DFT results

When gaseous MoCpH(CO)⁺ (doublet, cation of: carbonyl(cyclopentadienyl)hydridomolybdenum) is calculated with ωB97M-V//ωB97X-D3(BJ), the electronic energy of the quartet relative to the doublet is 0.18 eV.
When gaseous IrCl3⁻ (doublet, anion of: iridium trichloride) is calculated with ωB97M-V//ωB97X-D3(BJ) (remark: a ground state's spin is unsure), the electronic energy of the quartet relative to the doublet is 0.12 eV.
When gaseous MoCp(OMe)2 (name: (cyclopentadienyl)dimethoxomolybdenum) is calculated with ωB97M-V//ωB97X-D3(BJ), the electronic energy of the quartet relative to the doublet is 0.17 eV.
We ran B2GP-PLYP-D3(BJ)//ωB97X-D3(BJ) on gaseous Fe(C4H6)(CO)2⁺ (doublet, cation of: (butadiene)dicarbonyliron) (remark: a ground state's spin is unsure) and found that its electronic energy of the quartet relative to the doublet is 0.42 eV.